{"compound": "GeSiSn", "space_group": "C2/m, #12", "system": "ε_biax = -2.4% in the (100) plane, all other strains zero", "method": "PET-OMAD-S (machine-learned potential)", "energy relative to the unstrained cell [meV/atom]": 13.59, "mean in-plane stress, positive in tension [GPa]": -3.783}
{"compound": "Cd2SnS4", "space_group": "I-42m", "method": "DFT (PBEsol)", "electron effective mass [m_e]": 0.21}
{"compound": "HgSe (mercury selenide)", "space_group": "R3m, #160", "method": "DFT (PBEsol)", "computed band gap [eV]": 0.00, "experimental value": "HgSe (F-43m): band gap 0.0 eV (zero-gap material)"}
{"compound": "Hf3TiPd2", "space_group": "P4mm", "system": "-2.4% biaxial strain in the (001) plane", "method": "DFT (PBEsol)", "density of states within about 0.2 eV of the Fermi level [states/eV per atom]": 0.724, "mean in-plane stress, positive in tension [GPa]": -2.470}
{"compound": "CsKS", "space_group": "P6_3/mmc, #194", "method": "HSE06 hybrid DFT", "computed band gap [eV]": 2.63}
{"compound": "Br6Cu2Sn", "space_group": "R-3, #148", "system": "2 GPa", "method": "HSE06+D3", "volume [Å³/atom]": 25.5}
{"compound": "Pt2Te", "space_group": "P6_3/mmc, #194", "system": "ε = +4.5% along [1-100], all other strain components zero", "method": "r2SCAN meta-GGA", "mean distance to the nearest neighbour [Å]": 2.730, "shortest distance from Pt to its first shell of neighbours [Å]": 2.730, "longest distance from Pt to its first shell of neighbours [Å]": 2.934}
{"compound": "CaO3Pd", "space_group": "Cmcm, #63", "method": "DFT (PBEsol)", "volume [Å³/atom]": 11.1}
{"compound": "CaLaNS", "space_group": "R3m, #160", "method": "mBJ", "remark": "doubtful", "hole mass (harmonic mean over directions) [m_e]": 3.304}
{"compound": "ScTaO4 (scandium tantalate)", "space_group": "I-4m2, #119", "method": "DFT-LDA", "formation energy [eV/atom]": -3.56}
{"compound": "CaLa2Mg", "space_group": "Pmm2, #25", "method": "DFT-LDA", "density of states within about 0.2 eV of the Fermi level [states/eV per atom]": 1.140, "mean Fermi velocity [10⁵ m/s]": 2.930}
{"compound": "Al5As2Sb3", "space_group": "R-3m, #166", "system": "-2% biaxial strain parallel to (11-20)", "method": "PET-OMAD-S (machine-learned potential)", "volume [Å³/atom]": 20.4}
{"compound": "Mo3Ta2", "space_group": "R-3m, #166", "method": "PET-OMat-S (machine-learned potential)", "shear modulus (Hill average) [GPa]": 88.58, "Young's modulus (Hill average) [GPa]": 235.6, "elastic constant C11 [GPa]": 344.3, "elastic constant C12 [GPa]": 168.5, "elastic constant C13 [GPa]": 183.0, "elastic constant C33 [GPa]": 316.0}
{"compound": "F2FrK", "space_group": "R-3m, #166", "method": "DFT (PBEsol)", "computed band gap [eV]": 5.03}
{"compound": "GaN", "space_group": "P42/mnm", "method": "r2SCAN+D3(BJ)", "computed smallest direct gap [eV]": 2.457, "experimental value": "GaN (2H, P63mc): band gap 3.4 eV"}
{"compound": "SSe7Si4", "space_group": "P3m1, #156", "method": "rVV10", "formation energy [eV/atom]": -0.27}